Calculated properties

Crystal; Space group; measured; Theory; Remark; Formation enthalpy [eV/atom]
Cd1 N1 Se3; C2/m; -; PBE+D3(BJ); -; 0.29
Nb2O5; Pmmn; Nb2O5 (phase not stated): formation enthalpy = -462.96 kcal/mol (298 K); r²SCAN+rVV10; doubtful: it includes the strain energy of another functional's geometry; -2.96